| crystal | symmetry | system | functional | remark | result |
|---|---|---|---|---|---|
| InGa5N4As2 | P1, triclinic | - | r²SCAN | - | cell parameter a 6.030 Å; cell parameter along the b axis 6.067 Å; length of lattice vector c 6.072 Å; theoretical density 6.097 g/cm^3; mean nearest-neighbour distance 2.056 Å |
| ZrTiNbN3 | P3m1, trigonal | - | optB88-vdW | - | density of states N(E) averaged over approximately E_F ± 0.2 eV 0.411 states/eV per atom |
| Au3Cu2In | P-6m2 | on the lattice of Au3Ag2In | PBEsol | - | minimum optical phonon frequency ω_min at the Γ point (imaginary modes negative) 17.02 1/cm |
| MgCu4P2 | P4_2/mnm, tetragonal | - | PBEsol | without LO-TO splitting | maximum zone-center phonon frequency (no LO-TO splitting) 370 1/cm |